DFT results

* TiSi₃O₈ in No. 143, neutral O vacancy (V_O) (site 1 of 4), 36-atom cell, from the pure elements: SOGGA (remark: doubtful: it includes the strain energy of another functional's geometry) formation enthalpy 5.42 eV
* Sr₃MgP in No. 221, neutral Mg on the Sr site (Mg_Sr), 40-atom cell, from the pure elements: rSCAN (remark: doubtful: it includes the strain energy of another functional's geometry) formation enthalpy 1.24 eV
* Hf₂ZrS₄Te₂ in No. 164, neutral Te vacancy (V_Te), 36-atom cell, from the pure elements: vdW-DF (remark: doubtful: it includes the strain energy of another functional's geometry) formation enthalpy 2.50 eV
* K₃TeH in No. 221, neutral H self-interstitial (Hᵢ), 40-atom cell, from the pure elements: HSE06 (remark: doubtful: it includes the strain energy of another functional's geometry) formation enthalpy 2.13 eV
* RbIO₂F₂ in No. 29, neutral O vacancy (V_O) (2-fold site), 24-atom cell, from the pure elements: GGA-PBEsol formation enthalpy 1.61 eV
* NbCo₂Cu in No. 225, neutral Co on the Nb site (Co_Nb), 32-atom cell, from the pure elements: r²SCAN (remark: doubtful) formation enthalpy 0.45 eV
* Pb₄S₃Se in No. 47, neutral S on the Se site (S_Se), 32-atom cell, from the pure elements: rVV10 formation enthalpy -0.28 eV
* V₂Te₃ in No. 167, neutral vanadium self-interstitial, 30-atom cell, Te-rich: r2SCAN+D3(BJ)-ATM formation enthalpy 0.18 eV
* Al₂Se₃ in No. 109, neutral Al vacancy (V_Al), 30-atom cell, Al-rich: PET-OMat-S (machine-learned potential) formation enthalpy 3.20 eV
* Rh6PtGa in C2/m, neutral Ga vacancy, 32-atom cell, from the pure elements: r²SCAN formation enthalpy 2.96 eV
* Sr₄Au₃Bi in No. 139, neutral Bi on the Sr site (Bi_Sr), 32-atom cell, from the pure elements: PET-OMat-S (machine-learned potential) formation enthalpy 1.26 eV
* TaRu₃B in No. 221, neutral Ru self-interstitial (Ruᵢ), 40-atom cell, from the pure elements: SG4 (remark: doubtful: it includes the strain energy of another functional's geometry) formation enthalpy 4.02 eV